Computed values

amorphous In-Ga-Zn-O (In:Ga:Zn = 4:2:3), H atom (neighbours Ga at 1.67 Å (which has 2 O), Zn at 1.84 Å (3 O); nearest O at 2.73 and 2.77 Å) at an O vacancy holding two H (charge 0; as two H on metals; the missing O was bonded to 1 In, 1 Ga and 2 Zn; nearest metals Ga at 1.6 Å, Zn at 1.9 Å, In at 2.5 Å, Zn at 2.7 Å and Zn at 3.4 Å)
functional: DFT (r2SCAN)
remark: such values missed their lab check, which had only other elements; a learned potential made the glass
quadrupole coupling C_Q of ²H: 0.049 MHz
field-gradient asymmetry η: 0.54

atomic H on Cp-precovered Ir(211) (2.2 Cp/nm²), 1.82 nm² surface supercell
functional: RPBE//rev-vdW-DF2
remark: the same calculation in rev-vdW-DF2 missed its lab check on clean surfaces
formation energy (against H2(g)): -0.45 eV

transition state for O penetration into the Pt(111) surface, 4.2 at./nm² of adsorbed O (2 per simulation cell), path linking the weakest-bound atom's most stable surface and subsurface (to 2.15 Å depth) sites, others as surface spectators
functional: rev-vdW-DF2
largest displacement of a host atom (in the cell, from all its O atoms together): 0.78 Å
strain energy of the host lattice (in the cell, from all its O atoms together): 1.91 eV

H interstitial in low-density amorphous InGaZnO₄ (5.53 g/cm³), site-averaged
functional: HISS + transition-state theory with r²SCAN prefactors
remark: a learned potential made the glass; not checked against measurements; leaves out hops that are too fast for the theory, which lowers the mean
log10 of the lowest-barrier hop's rate per second (charge +1, the proton moves to another O, at 400 °C): 7.5

calcia (CaO) in Fm3̄m, under (111)[112̄] shear, all other stress components relaxed
functional: DFT (r2SCAN)
remark: past the first instability in r2SCAN
lowest phonon frequency (over a small supercell's wavevectors without the translations, negative if imaginary, at 21% shear strain): -2.65 THz
lowest phonon frequency (over a small supercell's wavevectors without the translations, negative if imaginary, at 35% shear strain): -7.46 THz

α-cristobalite SiO₂(101) surface with 4.9 single silanol groups per nm², band of the Si-O stretch of OH bonded to Si (mixed with the motion of the slab's own bonds; the higher in wavenumber of 2 such; 2 modes per cell) at the reacting site after the step O-SiMe3* + AlMe3 → O-AlMe2* + SiMe4 (earlier: SiMe3(NMe2) binds at O-H and loses NMe2 as HNMe2), 1.6 nm² supercell
functional: rev-vdW-DF2
remark: such values missed their lab check in r2SCAN+rVV10; the product may have lower forms
harmonic wavenumber (intensity-weighted mean): 951 cm-1

gallium monoarsenide (GaAs) in F4̄3m, Ge_Ga at the perfect screw dislocation, Burgers vector 1/2⟨110⟩, line along ⟨110⟩, core structure: glide set, reconstructed with a double period, one defect per 16.0 Å of line
functional: DFT (r2SCAN)
distance from Ge to its nearest atom (in the bulk, charge +1): 2.46 Å
Löwdin charge of Ge (in the bulk, charge +1): 0.25 e

a-HfSiO₄, reaction Si-O + NH3 → Si-NH2 + H-O of one molecule with one Si-O bond, one site selected for a low-lying product, d(Si–O) = 1.59 Å, ∠Si–O–Hf = 103°, attacked Si with 4 O neighbors, leaving O with 1 Si and 1 Hf
functional: PBE0-D3(BJ) on r²SCAN+rVV10 geometries
remark: not checked against measurements; a learned potential made the glass; the search is unsure in glasses with a metal
energy of the molecule beside the bond before it reacts (relative to the free gas and the empty glass): -0.37 eV

carbon (C) in Fd3̄m, H on an interstitial site at the Frank sessile partial dislocation of interstitial type, Burgers vector 1/3⟨111⟩, line along ⟨110⟩, fault plane (111), core structure: 5/7 ring, with every atom fourfold, one defect per 10.1 Å of line
functional: DFT (r2SCAN)
remark: this method missed its lab check in Si
binding energy to the dislocation (positive if they attract, charge 0): 3.93 eV
binding energy to the dislocation (positive if they attract, charge +1): 3.16 eV
binding energy to the dislocation (positive if they attract, charge -1): 4.81 eV

tantalum(III) nitride (TaN) in P6̄2m, Hᵢ migration, (001) in-plane diffusion, the slowest direction, tunnelling not included
functional: PBEsol + harmonic transition-state theory on rescaled r²SCAN geometries and vibrations
remark: not checked against measurements
log10 of the diffusivity in m²/s (100 °C): -46.5
log10 of the diffusivity in m²/s (400 °C): -28.2
log10 of the diffusivity in m²/s (800 °C): -19.6
log10 of the diffusion prefactor D0 in m²/s (400 °C): -5.3

fluorinated anatase TiO2(101), with 10.3 F per nm², reaction Ti(NMe2)2* + F* + HNMe2(g) → Ti(NMe2)3* + HF(g) at a top Ti atom (originally bonded to 4 O and 2 F), 1.16 nm² cell
functional: RPBE//r²SCAN+rVV10
remark: not checked against measurements; a state may be metastable
reaction energy of the ligand's uptake: 1.41 eV

MoTe₂ (2H polytype, P63/mmc) containing 2.6×10²⁰ F atoms per cm³ on 1% of its Te lattice sites, bulk layered host, neutral dopants in periodic supercell geometry, lattice held at undoped r2SCAN+rVV10 values, site sym. m, w/o SOC
functional: r²SCAN on r²SCAN+rVV10 geometries
remark: not checked against measurements; another form is close in energy, and other methods may prefer it; one dopant per cell can't show mixed charge states
number of free carriers per dopant in the host's bands: 0.00

the gas-phase oxidative addition Mo(CH2CHCHCH2)2 + H2O → MoH(CH2CHCHCH2)2(OH)
functional: ωB97M-V//ωB97X-D3(BJ)
remark: this method missed its lab check on activation energies
activation enthalpy at 298 K (from separated reactants, singlet path): 62.3 kJ/mol

Os2Al3 in I4/mmm, interstitial O next to a vacancy of Al, vacancy on the 2a Al site
functional: DFT (PBEsol)
remark: not checked against measurements; a lower pair with a displaced host atom isn't counted; only metastable, as the same atoms are lower as a pair
formation energy relative to that of O's most stable site (extreme Os-rich limit, where a native defect costs no energy): 2.57 eV
formation energy relative to that of O's most stable site (extreme Al-rich limit, where a native defect costs no energy): 5.32 eV
formation energy relative to that of O's most stable site (chemical potentials midway between their two extremes): 3.94 eV

wurtzite AlN in P63mc, Sc on Al's site next to a vacancy of Al, net spin 3 μB at charge 0 and 2 μB at charge -1
functional: hybrid DFT (HSE06)
remark: the spin is unsure; such energies were too low in their lab check
vertical emission energy if radiative (electron capture at charge 0): 3.10 eV
vertical photoionization energy (electron release from charge -1): 4.42 eV
vertical emission energy if radiative (hole capture at charge -1): 1.17 eV
vertical photoionization energy (hole release from charge 0): 2.49 eV

ceria (CeO2) in Fm-3m, Re on Ce's site
functional: r²SCAN with HSE06 band edges
remark: spin-orbit coupling matters here, and is left out; less sure for a partly filled d or f shell; r2SCAN misplaces the host's 4f levels; the host's gap may be too narrow
transition level above valence band (+3/+2): 2.12 eV
transition level below conduction band (+3/+2): 1.51 eV
transition level above valence band (+2/+1): 2.39 eV
transition level below conduction band (+2/+1): 1.23 eV

monoclinic HfO2 in P21/c, Sc on Hf's site next to interstitial H, charge -1, spin 1/2, about C1 symmetry, nucleus: Hf with 7 O at 2.04 to 2.26 Å, 5.79 Å from the atom with the most spin
functional: r²SCAN on HSE06 geometries
remark: hardly checked against measurements for such a metal; this charge is never the stable one; the orbital term is left out, and may be large; the isotropic part lacks core polarization
isotropic ¹⁷⁷Hf hyperfine coupling a: 20.8 MHz
axial ¹⁷⁷Hf hyperfine coupling b (A∥ = a + 2b): -0.46 MHz

PCH₃(ads) → CH₃(ads) + P(ads) on Al/Cu-terminated η2-CuAl(001) in the b < c < a axis setting
functional: r²SCAN+rVV10//rev-vdW-DF2
remark: not checked against measurements
reaction energy (each species adsorbed separately): -0.67 eV

amorphous Ga-Zn oxide (Ga:Zn = 1:5), O atom (neighbours Ga at 1.85 Å (which has 4 O), Zn at 1.93 Å (4 O), Zn at 1.96 Å (4 O); 3.1 Å from the defect) at an O vacancy (charge 0; the missing O was bonded to 4 Zn; nearest metals Zn at 1.6 Å, Zn at 1.7 Å, Zn at 1.9 Å, Zn at 2.4 Å and Zn at 3.1 Å), 1 eV broadening, energy scale calibrated to ZnO's measured peak
functional: r²SCAN with half a core hole
remark: such values missed their lab check; a learned potential made the glass
onset of the O K-edge absorption (where the cross-section reaches 0.25 Mb): 532.11 eV
centroid of the O K-edge absorption (over 528 to 548 eV): 538.84 eV
peak energy of the O K-edge absorption (1st of 3 peaks): 534.5 eV
peak energy of the O K-edge absorption (2nd of 3 peaks): 536.8 eV
peak energy of the O K-edge absorption (3rd of 3 peaks): 545.3 eV

β-gallia, niobium incorporated on the gallium sublattice, charge +1, spin 1/2, on the Ga site with 6 O at a mean 2.00 Å, about Cs symmetry, nucleus: Ga with 4 O at 1.82 to 1.90 Å, 3.38 Å from the atom with the most spin
functional: DD-PBE0 on HSE06 geometries
remark: the isotropic part lacks core polarization
isotropic ⁶⁹Ga hyperfine coupling a: 5.47 MHz
axial ⁶⁹Ga hyperfine coupling b (A∥ = a + 2b): 0.53 MHz

amorphous oxide of In and Ga in the atomic ratio 1:5, O vacancy (charge +1; the missing O was bonded to 3 Ga; nearest metals Ga at 1.9 Å, Ga at 2.0 Å, Ga at 2.4 Å, Ga at 2.9 Å and In at 3.7 Å)
functional: DFT (r2SCAN)
remark: not checked against measurements; a learned potential made the glass; this form is never the stable one in HSE06
standard deviation of the whole ESR pattern from In, Ga and H hyperfine splittings: 58.5 mT
standard deviation of the whole ESR pattern from In, Ga and H hyperfine splittings (without the nucleus that adds most): 26.9 mT
participation ratio of the spin (as a share of a cell of about 180 atoms): 0.044

molybdenum monophosphide (MoP) in P6̄m2, vacancy-assisted zinc migration, substituting for Mo, as a complex with a vacant Mo site
functional: RPBE on r²SCAN geometries
remark: not checked against measurements; a structure wasn't relaxed in its final electronic state
solute-vacancy binding energy (positive if they attract): 0.24 eV

GeAsSe in Pnna, interstitial B
functional: r²SCAN+rVV10
distance from the B atom to its nearest neighbour, As (charge 0): 2.05 Å
distance from the B atom to its nearest neighbour, As (charge -2): 2.05 Å
distance from the B atom to its nearest neighbour, As (charge -3): 2.07 Å

the gas-phase oxidative addition RhH(PF3)3 + H2 → RhH3(PF3)3
functional: ωB97M-V on a saddle from the learned potential OrbMol-v2
remark: not checked against measurements; DFT didn't confirm this saddle
transition-state electronic energy relative to the separated reactants (singlet path, step 1 of 2): -8.9 kJ/mol

tungsten(IV) sulfide (WS₂), S PKA, 2H polytype, 3-fold W-coordinated, 150-atom supercell at 0 K, r2SCAN+rVV10 lattice constants, recoil along [-1 0.04 0.96 0.42], 4° from the nearest bond direction, impact parameter 0.2 Å to the W atom 2.4 Å ahead, single trajectory at a 17.2 eV recoil
functional: r²SCAN molecular dynamics
time of the highest potential energy: 11.9 fs
distance of the struck atom from its site (at the highest potential energy): 0.88 Å
closest S-S approach in the cell: 1.77 Å
closest S-W approach in the cell: 1.58 Å
closest W-W approach in the cell: 2.53 Å

4H-carborundum, magnesium incorporated on the silicon sublattice adjacent to titanium incorporated on the silicon sublattice, 4H polytype, 0 charge state, C1 symmetry
functional: RPBE at r²SCAN's lattice
remark: the ground state's spin is unsure
mean distance from Mg to 4 C neighbours (for the defect's Mg): 2.100 Å

Ga vacancy-2H complex in the near-interface region of Al₂O₃ on GaN(0001), distance from interface 1 0.8 Å, within GaN, (0001) Ga-face in contact with Al₂O₃
functional: hybrid DFT (HSE06)
remark: one site in one model
net spin moment (charge state +5): 0.00 μB

Ta–O bond cleavage in TaO(OH)₂-OTaO(OH)₂ (Ta₂O₅ cluster model) by acetic acid in aqueous solution, microsolvated by 3 extra waters, 1 mol/L etchant, metal binds the entering ligand first
functional: ωB97M-V/SMD//B3LYP-D4
remark: this method missed its lab check; includes the metal's uptake of water; the metal may hold too few waters; forms with a further bridge, which can be much lower, were left out
Gibbs energy of the fourth transition state relative to the separated reactants (Ta-O breaks, 25 °C): -51.7 kJ/mol
Gibbs energy of the product complex relative to the separated reactants (25 °C): -69.0 kJ/mol

elemental silicon (Si) in Fd3̄m, Zr dopant on the Si lattice site at the positive (interstitial) Frank partial, Burgers vector 1/3⟨111⟩, line along ⟨110⟩, fault plane (111), core structure: 5/7 ring, with every atom fourfold, one defect per 15.4 Å of line
functional: DFT (r2SCAN)
remark: this method missed its lab check
binding energy to the dislocation (positive if they attract, charge 0): 2.22 eV

(100) face of Si₀.₅Ge₀.₅ with a dimer reconstruction of 2×1 periodicity and one chemisorbed chlorine per dimer atom, one impact of a neutral 25 eV Kr atom, θi = 0°, b = 0.53 Å from Cl at +2.0 Å and 1.22 Å from Ge at 0 Å relative to the top, T_slab = 0 K
functional: RPBE molecular dynamics
remark: not checked against measurements; one trajectory, not a mean
number of the slab's bonds left broken (between the atoms that remain, after relaxing): 6
number of new bonds in the slab (between the atoms that remain, after relaxing): 11

CuAu-ordered GaAlAs₂, rhenium incorporated on the gallium sublattice, chemically ordered alloy
functional: DD-RSH-CAM
remark: spin-orbit coupling matters here, and is left out; less sure for a partly filled d or f shell; a charge may not be stable
transition level above valence band (+2/+1): 0.12 eV
transition level below conduction band (+2/+1): 1.89 eV

amorphous oxide of In and Ga in the atomic ratio 1:2, O atom (bonded to 3 In and 1 Ga; 3.40 Å from the defect) at interstitial H (charge +1; as a hydroxyl; nearest metals Ga at 2.3 Å, In at 2.6 Å, In at 2.6 Å, Ga at 2.7 Å and Ga at 2.7 Å)
functional: DFT (r2SCAN)
remark: not checked against measurements; a learned potential made the glass; without the cell's charged background, about 0.2 eV higher per unit of positive charge; with the core hole its sign may differ
initial-state O 1s binding-energy shift (relative to its element's mean in the defect-free film): 0.33 eV
initial-state O 1s binding-energy shift (relative to the same atom without the defect): 0.14 eV